According to rev-vdW-DF2, atomic C on the Ru(10-10) surface (1.4 C atoms/nm², most stable site) has a largest displacement of a host atom of 0.11 Å and a strain energy of the host lattice of 0.20 eV.

At the optB88-vdW//rev-vdW-DF2 level, the step in which adsorbed AlI₂ and adsorbed CuI react to give adsorbed AlI₃ and adsorbed Cu on Al-terminated θ-CuAl₂(001) (remark: this method puts whole depositions too far uphill; the surface itself rearranges) shows a reaction energy (each species adsorbed separately) of 0.30 eV.

At the ωB97X-D3(BJ) level, gaseous Si(O)H2⁺ (doublet, cation of: dihydridooxosilicon) (remark: the ion is at best metastable) shows a Hirshfeld charge on the Si atom of 0.91 e, a Hirshfeld charge on the O atom of -0.03 e, a Hirshfeld charge on each H atom of 0.06 e, a Hirshfeld spin population on the Si atom of 0.05, a Hirshfeld spin population on the O atom of 0.89 and a Hirshfeld spin population on each H atom of 0.03.

At the PBEsol on r2SCAN geometries level, an aluminum dopant on a nitrogen site in hexagonal niobium nitride (P6̄m2) (rich limits set by the pure elements or spontaneous vacancies, ignoring other compounds) (remark: not checked against measurements) shows a solution energy (Nb-rich, Al from bulk Al) of 6.18 eV and a solution energy (N-rich, Al from bulk Al) of 8.84 eV.

At the DFT (r2SCAN) level, an In atom (neighbours O at 2.13, 2.15, 2.17, 2.18, 2.19 and 2.22 Å; nearest metal Zn at 2.86 Å; 4.42 Å from the defect) at interstitial H (charge 0; as H on metal; nearest metals Zn at 1.8 Å, In at 2.0 Å, Zn at 2.8 Å, Zn at 2.9 Å and Zn at 3.0 Å) in amorphous In-Zn-O with In:Zn = 1:5 (remark: a learned potential made the glass; the structure isn't a minimum in HSE06; this form is never the stable one in HSE06) shows a net s spin on the atom (in its PAW sphere) of -0.001 electrons, a net p spin on the atom (in its PAW sphere) of 0.000 electrons and a net d spin on the atom (in its PAW sphere) of 0.001 electrons.

At the PBE0-D3(BJ)//ωB97X-D3(BJ) level, the gas-phase DEA reaction C₂HCl₃ + e⁻ → CCl₂CCl⁻ + H (parent molecule: trichloroethylene) (remark: not checked against measurements) shows a thermochemical threshold energy at 0 K of 2.12 eV.

At the ωB97X-D3(BJ) level, gaseous AlCl(OEt)⁻ (singlet, anion of: chloro(ethoxo)aluminium) shows a zero-point energy of 1.940 eV.

At the r2SCAN-D4/SMD//B3LYP-D4 level, Ga–N bond cleavage in Ga(OH)₂(H₂O)-NHGa(OH)₂(H₂O) (GaN cluster model) by HF₂⁻ and NH₄⁺ in aqueous solution (3 further explicit waters, etchant at 1 mol/L, its parts already together, a path on which the metal first binds the new group) (remark: this method missed its lab check; the change with temperature is unreliable; the metal has fewer neighbors than in many solids, so may react far more easily than its film; the metal may hold too few waters; ωB97M-V's barriers on metals are below measured ones; forms with a further bridge, which can be much lower, were left out) shows a log10 of the Eyring rate per bond in s⁻¹ (80 °C, 1 mol/L of preassociated etchant) of 3.1.